DFT results

Tl2MnGeCl6 in #148, neutral Ge-on-Tl antisite (GeTl), 30-atom cell; LDA (remark: not the ground state); total spin magnetic moment of the cell 16 μ_B; maximum local spin moment 4.713 μ_B
SrPuO4 in R-3m, S substituting for O (4-fold site), 1 in 16; r2SCAN+SOC; total spin magnetic moment of the cell 7.732 μ_B; maximum local spin moment 2.623 μ_B; highest atom-resolved orbital moment m_L in absolute value 1.733 μ_B
magnesium lead fluoride (MgPbF6) in #148, In on the Pb site (InPb), 1 in 4; PBEsol; total spin magnetic moment of the cell 1 μ_B; maximum local spin moment 0.130 μ_B
pyrite-type GeN2, Br on the Ge site (BrGe), 1 in 8; Hartree-Fock; total spin magnetic moment of the cell 1 μ_B; maximum local spin moment 0.164 μ_B
magnesium methanide in #225, Pd on the Mg site (PdMg), 2.5% Pd; TASK; total spin magnetic moment of the cell 1.992 μ_B; maximum local spin moment 0.415 μ_B
Ba3NiO4 in R-3c, Ti substituting for Ni, 1 in 4; PBEsol; total spin magnetic moment of the cell 6 μ_B
B1 rubidium bromide, S on the Br site (SBr), 1 in 16; vdW-DF-cx; total spin magnetic moment of the cell 1 μ_B; maximum local spin moment 0.851 μ_B
potassium aluminum sulfide (KAlS2) in #5, Pb on the Al site (PbAl) (site 2 of 2), 1 in 8; r²SCAN; total spin magnetic moment of the cell 1 μ_B; maximum local spin moment 0.238 μ_B
H6CdI2C2N2O2 in #2, P on the C site (PC), 1 in 4; rMS-RPBEl; total spin magnetic moment of the cell 1 μ_B; maximum local spin moment 0.236 μ_B
CsFeMo2O8 in P-3, neutral Fe-on-Mo antisite, 36-atom cell; r²SCAN (remark: not the ground state); total spin magnetic moment of the cell 17 μ_B; maximum local spin moment 4.026 μ_B
In2AlAs3 in P21, Fe substituting for Al, 1 in 4; r2SCAN+rVV10; total spin magnetic moment of the cell 5 μ_B; maximum local spin moment 3.636 μ_B
strontium palladium bismuth oxide (SrPdBi2O6) in #146, Te on the Bi site (TeBi) (site 2 of 2), 1 in 8; DSH; total spin magnetic moment of the cell 1 μ_B
barium zirconium sulfide (Ba6ZrS8) in #225, As on the S site (AsS) (5-fold site), 1 in 16; r²SCAN; total spin magnetic moment of the cell 1 μ_B; maximum local spin moment 0.503 μ_B
magnesium cadmium zinc telluride (Mg3Cd2ZnTe6) in #115, Sb on the Te site (SbTe) (site 2 of 3), 1 in 24; LDA (remark: doubtful); total spin magnetic moment of the cell 0.989 μ_B; maximum local spin moment 0.434 μ_B
strontium tantalum oxide (SrTa4O11) in #182, Mg on the Ta site (MgTa) (site 2 of 2), 1 in 8; optB88-vdW; total spin magnetic moment of the cell 2.994 μ_B; maximum local spin moment 0.565 μ_B
Al4PAs3 in I-42m, neutral Al-on-P antisite, 64-atom cell; SCAN+rVV10; total spin magnetic moment of the cell 1.997 μ_B; maximum local spin moment 0.164 μ_B